Calculated properties

[r²SCAN with the RPA's correction] ScCoC2 [P4/nmm], neutral C vacancy: carbon vacancy energy E_vac with the random-phase approximation (RPA) correction = 0.56 eV